Calculated properties

Q: What does DD-PBE0 give for oxygen interstitial (O_i) in a-In-Ga-Zn-O with In:Ga:Zn = 3:1:1 (at a site where it rests at charge 0 as a peroxide ion, with O bonded to In at 2.11 Å, In at 2.11 Å, and O bonded to Zn at 2.06 Å, In at 2.15 Å, Fermi level at the conduction band minimum, against ½O2) (remark: a learned potential made the glass; not checked against measurements, and a related check on crystals missed; one site in one model)?
A: The ΔEf (charge 0) is 0.72 eV and the ΔEf (charge -2) is -1.55 eV.

Q: What does HSE06 (relaxed in HSE06) give for self-trapped holes (a peroxide at charge +2) in amorphous In2O3 (on atoms within a few Å of an O site at the top of the valence band, originally bonded to In at 2.14 Å, In at 2.21 Å, In at 2.31 Å, In at 2.31 Å, Fermi level at the conduction band minimum, against the perfect film) (remark: a learned potential made the glass; not checked against measurements, and a related check on crystals missed; one site in one model)?
A: The ΔEf (charge +2) is 2.14 eV and the ΔEf (charge +1) is 1.25 eV.

Q: What does optB88-vdW//rev-vdW-DF2 give for the SiHCH3 adsorbate on Cu(111) (remark: the same calculation in rev-vdW-DF2 missed its lab check)?
A: The ΔE_form with CH4, SiH4 and H2 gases as the energy reference is 0.01 eV.

Task: estimate the optB88-vdW//rev-vdW-DF2 result for the CH3C(O)CHC(CH2)O adsorbate on a Sc/Si-terminated ScSi(010) slab (bulk axes c < a < b) (remark: the same calculation in rev-vdW-DF2 missed its lab check; the program warned about an electronic state).
Answer: ΔE_form with CH4, H2O and H2 gases as the energy reference 1.72 eV

Task: estimate the optB88-vdW//rev-vdW-DF2 result for CHCHCH adsorbed on Al/Co-terminated CoAl(110) (remark: the same calculation in rev-vdW-DF2 missed its lab check).
Answer: formation energy referenced to gas-phase CH4 and H2 3.20 eV

Q: What does optB88-vdW//rev-vdW-DF2 give for SiCH3 adsorbed on Si-terminated CoSi2(111) (remark: the same calculation in rev-vdW-DF2 missed its lab check)?
A: The ΔE_form with CH4, SiH4 and H2 gases as the energy reference is -0.32 eV.

Q: What does HSE06 (relaxed in HSE06) give for oxygen interstitial (O_i) in a-In-Ga-Zn-O with In:Ga:Zn = 4:2:3 (at a site where it rests at charge 0 as a peroxide ion, with O bonded to Ga at 1.96 Å, In at 2.19 Å, and O bonded to In at 2.09 Å, Zn at 2.19 Å, In at 2.64 Å, Fermi level at the conduction band minimum, against ½O2) (remark: a learned potential made the glass; not checked against measurements, and a related check on crystals missed; one site in one model)?
A: The ΔEf (charge 0) is 1.22 eV.

Task: estimate the r2SCAN+rVV10//rev-vdW-DF2 result for chain-C6 adsorbed on Al-terminated Al3Ta(110) (chain-C6: a chain of bare carbon atoms) (remark: the same calculation in rev-vdW-DF2 missed its lab check).
Answer: formation energy referenced to gas-phase CH4 and H2 12.37 eV